{"compound": "Cr₃Li₃GeO₈", "space_group": "R3̄m, no. 166", "method": "r2SCAN+U", "n(Cr 3d) per atom summed over filled states": 4.1, "mean energy of the filled chromium 3d states measured from the valence band edge [eV]": -2.14, "n(Ge 4s) per atom summed over filled states": 0.6, "mean energy of the filled germanium 4s states measured from the valence band edge [eV]": -7.75, "n(Ge 4p) per atom summed over filled states": 0.9, "mean energy of the filled germanium 4p states measured from the valence band edge [eV]": -5.35}
{"compound": "GaPd₄Sr₂Ge₃", "space_group": "P4̄m2, no. 115", "method": "DFT (r2SCAN)", "n(Pd 4d) per atom summed over filled states": 9.3, "DOS-weighted average of E − EF over occupied Pd 4d states [eV]": -3.50, "n(Ga 4s) per atom summed over filled states": 1.3, "DOS-weighted average of E − EF over occupied Ga 4s states [eV]": -6.26, "n(Ga 4p) per atom summed over filled states": 2.2, "DOS-weighted average of E − EF over occupied Ga 4p states [eV]": -2.85}
{"compound": "PdNi₃Ti₃As₄", "space_group": "Pm, no. 6", "method": "DFT (r2SCAN)", "n(Ti 3d) per atom summed over filled states": 3.0, "DOS-weighted average of E − EF over occupied Ti 3d states [eV]": -2.35, "n(Ni 3d) per atom summed over filled states": 8.9, "DOS-weighted average of E − EF over occupied Ni 3d states [eV]": -2.37, "n(Pd 4d) per atom summed over filled states": 9.1, "DOS-weighted average of E − EF over occupied Pd 4d states [eV]": -4.17}
{"compound": "AgPd₂W", "space_group": "P4/mmm, no. 123", "method": "DFT (r2SCAN)", "n(W 5d) per atom summed over filled states": 4.9, "DOS-weighted average of E − EF over occupied W 5d states [eV]": -2.97, "n(Pd 4d) per atom summed over filled states": 9.2, "DOS-weighted average of E − EF over occupied Pd 4d states [eV]": -3.42, "n(Ag 4d) per atom summed over filled states": 9.8, "DOS-weighted average of E − EF over occupied Ag 4d states [eV]": -4.48}
{"compound": "VTaMg₂O₆", "space_group": "P2₁/m, no. 11", "method": "r2SCAN+U", "n(Ta 5d) per atom summed over filled states": 2.4, "mean energy of the filled tantalum 5d states measured from the valence band edge [eV]": -5.92, "n(V 3d) per atom summed over filled states": 3.1, "mean energy of the filled vanadium 3d states measured from the valence band edge [eV]": -2.23, "n(O 2p) per atom summed over filled states": 5.1, "mean energy of the filled oxygen 2p states measured from the valence band edge [eV]": -4.25}
{"compound": "RhNiTi₂Sb₂", "space_group": "R3m, no. 160", "method": "DFT (r2SCAN)", "n(Sb 5s) per atom summed over filled states": 1.5, "DOS-weighted average of E − EF over occupied Sb 5s states [eV]": -11.10, "n(Sb 5p) per atom summed over filled states": 3.8, "DOS-weighted average of E − EF over occupied Sb 5p states [eV]": -4.52}
{"compound": "LaPd2In5", "space_group": "Immm", "method": "DFT (r2SCAN)", "n(In 5s) per atom summed over filled states": 1.1, "DOS-weighted average of E − EF over occupied In 5s states [eV]": -5.94, "n(In 5p) per atom summed over filled states": 2.0, "DOS-weighted average of E − EF over occupied In 5p states [eV]": -3.37}
{"compound": "BiBa₄Se₂", "space_group": "I4₁/amd, no. 141", "method": "r2SCAN+rVV10", "n(Se 4p) per atom summed over filled states": 5.4, "DOS-weighted average of E − EF over occupied Se 4p states [eV]": -3.65}
{"compound": "Ca₂CsBr₅", "space_group": "Immm, no. 71", "method": "r2SCAN+rVV10", "n(Cs 5p) per atom summed over filled states": 6.0, "mean energy of the filled cesium 5p states measured from the valence band edge [eV]": -6.98, "n(Br 4p) per atom summed over filled states": 5.7, "mean energy of the filled bromine 4p states measured from the valence band edge [eV]": -1.59}
{"compound": "MnNiY₂O₆", "space_group": "C2/m, no. 12", "method": "r2SCAN+U", "n(O 2p) per atom summed over filled states": 5.0, "mean energy of the filled oxygen 2p states measured from the valence band edge [eV]": -3.14}
{"compound": "Ca₂PI", "space_group": "R3̄m, no. 166", "method": "r2SCAN+rVV10", "n(P 3p) per atom summed over filled states": 5.0, "mean energy of the filled phosphorus 3p states measured from the valence band edge [eV]": -0.74, "n(I 5p) per atom summed over filled states": 5.7, "mean energy of the filled iodine 5p states measured from the valence band edge [eV]": -3.57}
{"compound": "ZnIr₂Sr", "space_group": "R3̄m, no. 166", "method": "DFT (r2SCAN)", "n(Ir 5d) per atom summed over filled states": 8.3, "DOS-weighted average of E − EF over occupied Ir 5d states [eV]": -2.80, "n(Zn 3d) per atom summed over filled states": 9.9, "DOS-weighted average of E − EF over occupied Zn 3d states [eV]": -7.37}
{"compound": "NbFeTe₂", "space_group": "Pmna, no. 53", "method": "r2SCAN+rVV10", "n(Fe 3d) per atom summed over filled states": 6.8, "DOS-weighted average of E − EF over occupied Fe 3d states [eV]": -2.82, "n(Nb 4d) per atom summed over filled states": 4.4, "DOS-weighted average of E − EF over occupied Nb 4d states [eV]": -2.55, "n(Te 5s) per atom summed over filled states": 1.8, "DOS-weighted average of E − EF over occupied Te 5s states [eV]": -11.80}
{"compound": "RuNiZrSc", "space_group": "Pmmm, no. 47", "method": "DFT (r2SCAN)", "n(Sc 3d) per atom summed over filled states": 1.8, "DOS-weighted average of E − EF over occupied Sc 3d states [eV]": -2.32, "n(Zr 4d) per atom summed over filled states": 3.0, "DOS-weighted average of E − EF over occupied Zr 4d states [eV]": -2.72, "n(Ni 3d) per atom summed over filled states": 8.8, "DOS-weighted average of E − EF over occupied Ni 3d states [eV]": -2.17}
{"compound": "BeNaB₃O₆", "space_group": "Pna2₁, no. 33", "method": "DFT (r2SCAN)", "n(B 2p) per atom summed over filled states": 1.1, "mean energy of the filled boron 2p states measured from the valence band edge [eV]": -4.34, "n(O 2p) per atom summed over filled states": 4.9, "mean energy of the filled oxygen 2p states measured from the valence band edge [eV]": -2.61}
{"compound": "Sr4Ga3Sn", "space_group": "Pmm2", "method": "DFT (r2SCAN)", "n(Ga 4s) per atom summed over filled states": 1.4, "DOS-weighted average of E − EF over occupied Ga 4s states [eV]": -5.83, "n(Ga 4p) per atom summed over filled states": 2.8, "DOS-weighted average of E − EF over occupied Ga 4p states [eV]": -1.47, "n(Sn 5s) per atom summed over filled states": 1.5, "DOS-weighted average of E − EF over occupied Sn 5s states [eV]": -7.05}